First-principles data

PBEsol gives the (1 0 0) surface of SrCaZnP2 in Cmc21, no. 36 (film thickness 8.2 Å) an electron affinity χ of 2.90 eV.
PET-OMat-S+D3(BJ) (machine-learned potential) gives a sheet of HfVSnS6 in Cm (1 layer) a heat of formation of -0.90 eV per atom.
PBEsol gives Fe_Ni (site 2 of 3) in Co3Pd2Ni3 in P3m1, no. 156 (Fe doping level: 16.7%) a density of states N(E) averaged over approximately EF ± 0.4 eV of 1.182 states/eV per atom, a spin polarization near EF of -65.33 %, a net magnetic moment of the simulation cell (spin only) of 17.51 Bohr magnetons and a largest local spin magnetic moment μ_spin of 2.609 Bohr magnetons.
r2SCAN gives O_B in SrRh2B2 in Fddd, no. 70 (1 in every 12 substituted) a unit cell dimension a of 6.132 Å, a unit cell dimension b of 9.471 Å, a c-axis length of 10.46 Å, a mean dopant–neighbour distance over the 4 closest atoms of 2.284 Å and a ΔV_atom/V_atom of 0.648 %.
r2SCAN+D3(BJ) gives La2PbI2 in P-3m1, no. 164 a mh* (harmonic average over directions) of 0.713 m_e.
PBEsol predicts that Zn substituting for Ni in UNiSn in F-43m (1 in 8) has a density of states N(E) averaged over approximately EF ± 0.4 eV of 2.168 states/eV per atom, a spin polarization near EF of 81.02 %, a net magnetic moment of the simulation cell (spin only) of 17.48 Bohr magnetons and a largest local spin magnetic moment μ_spin of 1.879 Bohr magnetons.
PBEsol predicts that Ta4RhCo in P4/mcc, no. 124 has an elastic stiffness c33 of 422.2 GPa, an elastic stiffness c44 of 72.76 GPa, a νH of 0.349, a longitudinal wave velocity of the polycrystalline aggregate of 4.761 km s⁻¹, a polycrystalline shear wave velocity of 2.294 km s⁻¹ and a ΘD (elastic) of 305.3 K.
PBEsol gives Hf2FePtSb2 in I-42d a lowest zone-centre optic mode frequency (negative when imaginary) of 90.87 cm-1.
PBEsol gives a neutral Sc-on-Pt antisite in ScPt2Zn in P63/mmc (32-atom cell) a density of states N(E) averaged over approximately EF ± 0.4 eV of 0.460 states/eV per atom.
r2SCAN+rVV10 gives the (10-10) surface of MnFeAs in P-62m, no. 189 (film thickness 5.4 Å) (remark: doubtful: it includes the strain energy of another functional's geometry) a surface energy per unit area of 1.62 J m-2.
r2SCAN predicts that the (0 0 1) surface of ordered RhAs0.5Sb0.5 in P21/c, no. 14 (film thickness 5.8 Å) has a surface energy per unit area of 1.51 J m-2.
SOGGA gives Ti8C3P2N3 in P-3m1 an elastic stiffness c33 of 444.0 GPa, an elastic stiffness c44 of 208.4 GPa and a νH of 0.226.